Calculated properties

CH$_3$OH adsorbed on Mo(110) already carrying 1.8 CH$_2$CHCHCH$_2$ adsorbates per square nanometre, simulation cell of 1.12 nm² in the surface plane / rev-vdW-DF2 (remark: the layer has a lower arrangement that the search missed) / shortest bond from adsorbate O to surface Mo: 2.31 Å / C-H bond length within the adsorbate: 1.10 Å / C-O bond length within the adsorbate: 1.45 Å / O-H bond length within the adsorbate: 0.99 Å